Calculated properties

The reaction Ge-Ge + H2O → Ge-OH + H-Ge of one molecule with one Ge-Ge bond in glassy GeSe (at one 2.56 Å bond picked as typical, with the attacked Ge bonded to 1 Se and 2 Ge, and the leaving Ge to 1 Se and 3 Ge at angles of 98°, 128° and 132° to the bond) was studied in PBE0-D3(BJ) on r2SCAN+rVV10 geometries (remark: a learned potential made the glass; the attacked bond doesn't fully break), where its calculated E$_{LUMO}$ − E$_{HOMO}$ at Γ for the TS cell equals 1.77 eV and its calculated supercell band gap at Γ in the product state equals 1.80 eV.
The reaction Ti-O + HF → Ti-F + H-O of one molecule with one Ti-O bond in glassy SrTiO$_{3}$ (at one 1.8 Å bond picked as typical, with the attacked Ti bonded to 4 O, and the leaving O to 1 Ti and 4 Sr at angles of 83°, 86°, 106° and 120° to the bond) was studied in PBE0-D3(BJ) on r2SCAN+rVV10 geometries (remark: a learned potential made the glass), where its calculated E$_{g}$ (Γ point, unreacted cell without the molecule) equals 5.50 eV.
The reaction Si-O + H2S → Si-SH + H-O of one molecule with one Si-O bond in glassy HfSiO$_{4}$ (at one 1.66 Å bond picked as typical, with the attacked Si bonded to 4 O, and the leaving O to 1 Si and 2 Hf at angles of 100° and 101° to the bond) was studied in r2SCAN+rVV10 (remark: a learned potential made the glass), where its calculated E$_{g}$ (Γ point, unreacted cell without the molecule) equals 4.64 eV, its calculated zone-centre energy gap of the cell before the neighbouring molecule reacts equals 2.90 eV and its calculated supercell band gap at Γ in the product state equals 3.64 eV.
The reaction Ge-S + NH3 → Ge-NH2 + H-S of one molecule with one Ge-S bond in glassy GeS$_{2}$ (at one 2.15 Å bond picked for a low transition state, with the attacked Ge bonded to 3 S, and the leaving S to 2 Ge at an angle of 105° to the bond) was studied in PBE0-D3(BJ) on r2SCAN+rVV10 geometries (remark: a learned potential made the glass), where its calculated E$_{g}$ (Γ point, unreacted cell without the molecule) equals 2.79 eV, its calculated zone-centre energy gap of the cell before the neighbouring molecule reacts equals 3.15 eV and its calculated supercell band gap at Γ in the product state equals 3.54 eV.